- bare InSb(110) surface, neutral Be atom on In's site, 1.80 nm² slab cell: r2SCAN+rVV10 average length of the bonds to the host lattice formed by beryllium in the topmost atomic plane 2.44 angstrom, mean Be–host bond length with Be one atomic layer below the topmost layer 2.51 angstrom, mean Be–host bond distance with Be in the 3rd atomic layer 2.50 angstrom, average bond length between Be and its host neighbors in the fourth atomic layer 2.51 angstrom, mean Be-host bond distance (Be in the 6th atomic layer) 2.51 angstrom
- wurtzite GaN (space group P63mc), Fe on Ga's site next to interstitial N, charge +1, spin 5/2, about C1 symmetry, nucleus: N with 1 N at 1.25 Å, 1 Fe at 1.90 Å and 1 Ga at 1.91 Å, part of the defect, 1.9 Å from the atom with the most spin: HSE06 (remark: a state with opposed spins is lower; not HSE06's ground state) ¹⁴N A-tensor eigenvalue of smallest magnitude 1.97 MHz, intermediate-magnitude principal value of the ¹⁴N hyperfine tensor -1.98 MHz, largest-magnitude principal value of the ¹⁴N hyperfine tensor 21.0 MHz, core contribution to A<sub>iso</sub>(¹⁴N) -4.60 MHz
- (Be, Zr)-codoped AlN in the rocksalt structure (16.7% and 16.7% of cation sites, respectively), zero pressure, one Al<sub>32</sub>Be<sub>8</sub>Zr<sub>8</sub>N<sub>48</sub> SQS: r2SCAN+rVV10 N effective coordination number 4.9, average bond length l<sub>av</sub> of N 2.000 angstrom
- OsSi (space group #221), self-supporting film (orientation (110), thickness 0.42 nm), conduction along [001] at 300 K, 2 atomic planes thick: r²SCAN (remark: not checked against measurements) ballistic electrical conductance per unit transverse length 5.76 G₀/nm, ballistic electrical conductance divided by cross-section area 1.07 ×10¹⁵ S/m², area-normalized ballistic conductance relative to bulk 2.47, electrical conductivity normalized to the bulk value for the same constant relaxation time 1.00
- bond-breaking step CH<sub>3</sub>CH<sub>2</sub>I* → CH<sub>2</sub>CH<sub>2</sub>I* + H* on iodine-precovered molybdenum (110), 5.3 I nm⁻², simulation cell of 1.12 nm² in the surface plane: r2SCAN+rVV10//rev-vdW-DF2 (remark: not checked against measurements; the layer rearranges into a higher form than its reference, and a lower one may exist) reaction energy for separately adsorbed reactants and products 0.40 eV
- CH<sub>3</sub>F on the Si-terminated (110) surface of Mo<sub>5</sub>Si<sub>3</sub>: r2SCAN+rVV10//rev-vdW-DF2 (remark: the same calculation in rev-vdW-DF2 missed its lab check on binding energies) ΔG<sub>ads</sub> (harmonic approximation, 200 °C, 10 Pa) 0.70 eV, ΔG<sub>ads</sub> (harmonic approximation, 300 °C, 10 Pa) 0.89 eV, ΔG<sub>ads</sub> (harmonic approximation, 400 °C, 10 Pa) 1.07 eV
- Ce-doped polar orthorhombic HfO<sub>2</sub> (Pca2₁) with Ce on 12.5% of cation sites, (111) film, in-plane biaxial strain -2%, a single quasi-random Hf<sub>28</sub>Ce<sub>4</sub>O<sub>64</sub> configuration, best (lowest) unconstrained path found for reversing P in 32 f.u.: HSE06 on r2SCAN+rVV10 geometries (remark: not checked against measurements; the saddle is unconfirmed) ferroelectric switching barrier 18.3 meV per formula unit
- α-cristobalite SiO2(101) with 4.9 single silanols per nm², etch step (*CH2)SiF3 + HF(g) + H2O(g) → *CH3 + H2O(g) + SiF4(g) (HF breaking the last Si-C back bond, with H2O as the proton's relay), 1.63 nm² cell: HSE06-D3(BJ)//r2SCAN+rVV10 (remark: not checked against measurements) E<sub>coads</sub> (both molecules before reaction, negative when bound) -1.39 eV, energy of the separated products relative to the separated reactants -0.93 eV, E(adsorbed products) − E(separated reactants) -1.61 eV, energy to remove the two co-adsorbed product molecules to the gas phase 0.68 eV
- RuAl(110) bearing 9.0 F per nm² on the terrace, etch step *RuF3 + *F → RuF4(g) (the Ru is an adatom, and takes F from the terrace), lateral cell area of 1.00 nm²: r2SCAN+rVV10 (remark: not checked against measurements; other bonds change too; r2SCAN+rVV10's magnetism here may be an artefact; the initial surface has a lower form; the open-shell product is less sure) energy of reaction with the products at infinite separation 4.92 eV
- Si(001)-(2×1) reconstructed surface with no other adsorbates, reaction AlCl2* → AlCl* + Cl* (decomposition of an adsorbed fragment; the group's Cl moves to a surface Si atom that is three or more bonds from its site) at neighbouring atoms of two dimers in one row (Si-AlCl2 and Si-Cl), periodic cell with a 2.36 nm² cross section: r2SCAN+rVV10 (remark: the surface rearranged as it relaxed) saddle-point distance R(Cl···Si) of the bond formed in the reaction 2.14 angstrom, TS bond length of the scissile Al-Cl bond 2.90 angstrom
- Si<sub>3</sub>H<sub>8</sub>* → SiH<sub>3</sub>SiH<sub>2</sub>SiH<sub>2</sub>* + H* on Si-terminated PtSi(011) (b < a < c) with 6.3 Cl nm⁻² preadsorbed, simulation cell of 1.58 nm² in the surface plane: harmonic transition-state theory on rev-vdW-DF2 (remark: this method missed its lab check on clean surfaces' barriers; the surface itself rearranges) log10 of the rate constant of the forward reaction in s⁻¹ at 200 °C 2.1, log10 of the rate constant of the forward reaction in s⁻¹ at 300 °C 3.6, log10 of the rate constant of the forward reaction in s⁻¹ at 400 °C 4.6, log10 of the reverse rate coefficient in s⁻¹ per surface site at 300 °C, for unit coverages of the reacting species 6.7, log10 of the unblocked reaction probability per gas-surface encounter at 300 °C (no blocking by the layer) -10.1
- a-MgAl<sub>2</sub>O<sub>4</sub>, reaction Mg-O + HF → Mg-F + H-O of one molecule with one Mg-O bond, at one 2.12 Å Mg–O bond chosen for a low-energy product, with the attacked Mg bonded to 5 O and the leaving O bonded to 1 Al and 3 Mg at 83°, 88° and 128° to the bond: PBE0-D3(BJ) on r2SCAN+rVV10 geometries (remark: a learned potential made the glass; the molecule falls apart with no barrier; the attacked bond doesn't fully break) calculated Γ–Γ gap of the periodic cell in the product configuration 6.19 eV